We ran RPBE//r²SCAN+rVV10 on the reaction H2O(g) → O(surface) + H2(g) on H-terminated 4H-SiC(000-1) (one H per top C atom) after adsorption of 12.2 O per nm² (0.98 nm² slab cell) (remark: r2SCAN+rVV10 missed its lab check on metals; a rebuilt layer, which a real surface needn't reach; on the hexagonally stacked one of this polytype's two terraces) and found that its mean ΔE_rxn from zero up to this coverage is -0.26 eV.

When a surface Pt atom (bonded to H and 9 Pt; level with the adsorbate-free surface's top heavy atom; one of 3 alike) beside the adsorbed product of the step SiHMe3 → SiMe3* + H* on bare (111)-oriented platinum surface (adsorbed at an areal density of 0.94/nm²) is calculated with RPBE ΔSCF on r²SCAN+rVV10 geometries (remark: its lab check passed, but had no case like this; the program warned about the relaxation's electronic state; the product may have lower forms), the E_B(Pt 4f7/2) (E_F = 0, calibrated to one experimental line) is 70.84 eV and the binding energy offset of the platinum 4f7/2 photoemission peak from the substrate's own peak is -0.22 eV.

When the reaction [TaO(OH)3(H2O)2] + C5H9NO4 ⇌ [Ta(C5H8NO4)(OH)4(H2O)] + H2O in aqueous solution (ligand, in any protonation state: L-glutamate) is calculated with ωB97M-V/C-PCM//B3LYP-D4 with no outer waters (remark: not checked against measurements, and ωB97M-V/SMD's mean absolute error on binding constants is 9.3 log units), the log_10 K (25 °C) is 6.3.

When the reaction HCl(g) → HCl(surface, split or whole) on restructured clean m-ZrO2(001) after adsorption of 0.9 HCl molecules per nm² (1.07 nm² slab cell) is calculated with RPBE//r²SCAN+rVV10 (remark: not checked against measurements), the mean ΔE_rxn from zero up to this coverage is -1.87 eV.

We ran binary-encounter-Bethe (BEB) theory on G0W0 levels//ωB97X-D3(BJ) on gaseous i-C3F7OCH3 (name: heptafluoroisopropyl methyl ether) (remark: not checked against measurements) and found that its position of the maximum in the electron ionisation cross-section is 112 eV.

We ran LAK with a full core hole on r²SCAN geometries on the O atom (of those within 4 Å) whose 1s level changes most at an O vacancy (charge +2) in a-InGaZnO (In:Ga:Zn = 3:1:1) (remark: such values missed their lab check; a learned potential made the glass; some sites aren't minima in HSE06; some sites include a lasting rearrangement of the glass) and found that its 1σ width of the distribution of O K-edge spectral centroids over 34 absorbing sites is 0.26 eV, its E_centroid (O K-edge XAS, 528–548 eV, 1 eV broadening, calibrated to expt. ZnO peak, avg. of the 5 sites bonded to 2 In + 1 Ga + 1 Zn) is 538.26 eV, its E_centroid (O K-edge XAS, 528–548 eV, 1 eV broadening, calibrated to expt. ZnO peak, avg. of the 4 sites bonded to 3 In) is 538.09 eV, its E_centroid (O K-edge XAS, 528–548 eV, 1 eV broadening, calibrated to expt. ZnO peak, avg. of the 4 sites bonded to 4 In) is 538.03 eV and its E_centroid (O K-edge XAS, 528–548 eV, 1 eV broadening, calibrated to expt. ZnO peak, avg. of the 5 sites bonded to 1 In + 1 Ga + 1 Zn) is 538.60 eV.

When an O atom (bonded to 3 In and 1 Zn; 2.71 Å from the defect) at an O vacancy with one H 3.4 Å away (charge -1; as H on metal; the missing O was bonded to 2 In, 1 Ga and 1 Zn; the metals nearest to the vacant site are In at 1.5 Å, In at 1.8 Å, In at 2.6 Å, In at 2.8 Å and Ga at 3.4 Å) in a-InGaZnO (In:Ga:Zn = 2:3:1) is calculated with r2SCAN meta-GGA (remark: not checked against measurements; a learned potential made the glass; metals trap two of the electrons, and in HSE06 such forms are almost never as stable as charge +1; without the cell's charged background, about 0.2 eV higher per unit of positive charge; with the core hole its sign may differ), the initial-state oxygen 1s core-electron binding energy minus its mean value in the film without defects is -0.39 eV and the initial-state ΔBE(O 1s) vs. the same atom without the defect is 0.21 eV.

When substitutional Tc on the Ti site (TcTi) in rutile TiO2 (P42/mnm) (spin magnetic moments of 3 and 2 μB in charge states 0 and -1, respectively) is calculated with HSE06 + one-dimensional multiphonon theory (remark: depends on the cell's size; from an extrapolated curve; such values missed their lab check badly, and real capture can be far faster), the electron capture cross-section σ_n at 300 K via direct multiphonon emission, defect charge q = 0 before capture is 6.9e-15 cm², the electron capture cross-section σ_n at 150 K via direct multiphonon emission, defect charge q = 0 before capture is 8.1e-15 cm², the electron capture cross-section σ_n at 450 K via direct multiphonon emission, defect charge q = 0 before capture is 6.3e-15 cm², the electron capture coefficient C_n at 300 K by direct multiphonon capture, initial charge state 0 is 8.5e-08 cm³/s and the thermal activation energy of σ_n near 300 K, electron capture at q = 0 is 0.00 eV.